ZrPb3O8 (C222, orthorhombic) by SevenNet-l3i5 (machine-learned potential) => Debye temperature derived from elastic moduli 225.8 K
Co2NiCu3Sn6 (R-3, rhombohedral), at 12 GPa by r²SCAN+SOC => DOS within ~0.4 eV of EF 0.470 states/eV per atom
Ge4S2SeTe (Cm, monoclinic), at 2 GPa by B3LYP => calculated lowest direct bandgap 0.848 eV
Ti2TaAl3 (P-3m1, trigonal) by PBEsol => DOS within ~0.2 eV of EF 0.637 states/eV per atom, G_Hill 60.23 GPa, E_VRH 156.1 GPa, C11 227.9 GPa, C12 123.4 GPa, C13 37.44 GPa
Pb5SSe2Te2 (R-3m, rhombohedral) by PBEsol => atomic volume 29.7 Å³/atom
B2 MnPd, +2.4% biaxial strain in the (001) plane, other dimensions held by HSE06 (remark: not the ground state) => lowest zone-center optical phonon frequency (negative if imaginary) 172.8 1/cm
MgAg2SiTe4 (I-42m), -3% biaxial strain in the (100) plane by MACE-MPA-0 (machine-learned potential) => atomic volume 31.6 Å³/atom
TaCoAl5 (P4/mmm, tetragonal) by EAM (force field) (remark: doubtful: it relaxed to a cell whose proportions differ from the given one's by over 8%) => atomic volume 16.9 Å³/atom
Cu2MgSiS4 (I-42m, tetragonal) by PET-OMAD-S (machine-learned potential) => G_Hill 28.26 GPa, E_VRH 75.93 GPa, C11 108.3 GPa, C12 71.65 GPa, C13 68.72 GPa, C33 95.33 GPa
Nb3V2CN4 (P3m1, trigonal) by PBEsol => atomic volume 9.9 Å³/atom
gamma-molybdenum monocarbide by OFR2 => DOS within ~0.4 eV of EF 0.228 states/eV per atom
La4In3Ga (R-3m, rhombohedral) by HSE06 => calculated E_gap 0.00 eV
HfTi2Al4 (I4/mmm, tetragonal) by TM => atomic volume 16.7 Å³/atom
Al4PAs3 (P-4m2), +3% biaxial strain in the (001) plane by HSE06 => calculated E_gap 1.83 eV
K2SeSO5 (P1, triclinic) by LDA => atomic volume 16.9 Å³/atom
W2Ti3C5 (P-6m2, hexagonal) by WC => magnetic moment per atom 0.04 μB/atom
sodium tetraiodoindate (I-4, tetragonal) by PBEsol => ΔHf -0.93 eV atom⁻¹
TaTiCo4Al4 (Cmmm, orthorhombic) by LDA => DOS within ~0.4 eV of EF 0.903 states/eV per atom, spin polarisation near the Fermi level -35.74 %, max. atomic spin moment ms 1.304 μB
NaInTe2 (P-4m2, tetragonal) by PET-MAD-S 1.6 (machine-learned potential) => ΔHf -0.75 eV atom⁻¹
HfZrTiS6 (R3) by HSE06+D3(BJ) => mh* (harmonic average over directions) 0.537 m_0
ScCu4Cd (F-43m, cubic), -2.4% biaxial strain in the (110) plane by HSE06 => atomic volume 14.3 Å³/atom
GaAlPAs (R3m), -1% uniaxial strain along [0001] by PBEsol (remark: without LO-TO splitting) => ω_max(Γ) 430 1/cm
PtAl7 (P2/m, monoclinic) by HSE06 => DOS within ~0.2 eV of EF 0.261 states/eV per atom
NaLaVO4 (P4/nmm, tetragonal), -1.5% uniaxial strain along [001] by PBEsol (remark: not the ground state) => magnetic moment per atom 0.11 μB/atom
Pb3MgSe4 (P4/mmm, tetragonal) by HISS => calculated lowest direct bandgap 0.798 eV, mh* (harmonic average over directions) 0.117 m_0
Li6SbAs (P4/nmm), 2 + 2 superlattice by PET-MAD-S 1.6+D3(BJ) (machine-learned potential) => atomic volume 15.2 Å³/atom
Zn5S3TeSe (P1, triclinic) by SOGGA11 => ΔHf -0.55 eV atom⁻¹
BaCaZnIn (F-43m, cubic) by PET-OMat-S (machine-learned potential) => speed of sound (longitudinal, polycrystalline) 3.133 km s⁻¹, transverse sound velocity vt of the polycrystalline aggregate 1.716 km s⁻¹, Debye temperature derived from elastic moduli 178.7 K
Ag4Al4S5O3 (P1) by TASK => effective mass of electrons 0.36 m_0
AcLaTl2S4 (P2/m, monoclinic) by HSE06 => highest phonon frequency at q = 0 for the cell used in the calculation 251.2 1/cm
germanium diselenide (C222, orthorhombic), on the lattice of SiSe2 by PBEsol+D3(BJ) => DOS within ~0.2 eV of EF 0.265 states/eV per atom, mean Fermi velocity ⟨vF⟩ 3.434 10⁵ m/s
spinel cadmium aluminate, +3% shear strain between [110] and [001] by r²SCAN => εs 9.3